Calculated properties

amorphous HfO₂ surface with an OH density of 6.7 nm⁻², trichloro(cyclopentadienyl)hafnium adsorbed, 1.19 nm² of surface per supercell; transition-state theory on ωB97M-V//r2SCAN+rVV10 (remark: not checked against measurements; one patch of a glass that a learned potential made); activation energy of non-dissociative desorption at 250 °C (Arrhenius): 2.44 eV; log10[k_des,mol (s⁻¹)] at 150 °C: -9.8; log10[k_des,mol (s⁻¹)] at 250 °C: -4.3; log10[k_des,mol (s⁻¹)] at 350 °C: -0.5; log10[k_des,mol (s⁻¹)] at 450 °C: 2.2
amorphous HfO₂ on an amorphous InGaZnO₄ substrate, model's 3 O atoms bonded to two In and two Zn in the amorphous InGaZnO4 in a stack; PBEsol on HSE06 geometries (remark: atoms' shifts narrowly missed their lab check; one small model of the interface); mean initial-state ΔBE(O 1s) relative to the a-InGaZnO₄ interior average: -0.12 eV; lowest initial-state O 1s BE shift with respect to the average line position inside the a-InGaZnO₄: -0.26 eV; maximum initial-state O 1s core-level shift relative to the mean line inside the amorphous InGaZnO₄: -0.02 eV
Al(acac)(CH₃)(ads) on Mo(111), acac: acetylacetonate; r2SCAN+rVV10//rev-vdW-DF2 (remark: the same calculation in rev-vdW-DF2 missed its lab check); E_f (vs. Al(s), CH₄(g), H₂O(g), H₂(g)): 1.08 eV
gas-phase dissociative electron attachment e⁻ + Ga(CH2tBu)Cl2 → GaCl2 + CH2tBu⁻; PBE0-D3(BJ)//ωB97X-D3(BJ) (remark: not checked against measurements); minimum energy thermochemically required for the reaction at 0 K: 3.08 eV